Simulation summary

As4O7 in P-1, #2
functional: DFT-PBEsol
electron effective mass m*: 1.48 m0

yttrium monochloride in C2/m, #12
functional: r2SCAN+D3(BJ)
average DOS within approximately ±0.4 eV of the Fermi level: 1.110 states/eV per atom

ZrNi2Zn3 in P6/mmm
functional: DFT-PBEsol
bulk modulus B0: 151 GPa

Ba2V2Se2OF2 in I4/mmm, +1.5% uniaxial strain along [100]
functional: DFT-r2SCAN
remark: not the ground state; without LO-TO splitting
ω_max(Γ): 367 cm-1

Al2InP3 in P6322, #182, -1.2% (10-10) biaxial strain
functional: DFT-HSE06
remark: without LO-TO splitting
ω_max(Γ): 377 cm-1

TiHf2Ga in P4/mmm
functional: vdW-DF-cx
average DOS within approximately ±0.2 eV of the Fermi level: 0.836 states/eV per atom

magnesium germanium nitride in P63/mmc, #194, lattice fixed to that of FeGeN2
functional: DFT-r2SCAN
remark: without LO-TO splitting
ω_max(Γ): 962 cm-1

Ga2NSb in Pmc21, #26
functional: DFT (LDA)
average DOS within approximately ±0.2 eV of the Fermi level: 0.208 states/eV per atom

FrCsRb2Pt2H4 in Amm2, #38
functional: PET-MAD-S 1.6 (machine-learned potential)
atomic volume: 25 Å³/atom

LuCo2Ge2 in I4/mmm, #139, under uniaxial strain of +1.5% in the [001] direction
functional: MACE-MPA-0 (machine-learned potential)
atomic volume: 16 Å³/atom

ZrIn2Ga in I4/mmm, #139
functional: SCAN+rVV10
atomic volume: 20 Å³/atom

CsCaBr3 in P4/mbm
functional: GW (G₀W₀@r2SCAN)
computed band gap: 7.1 eV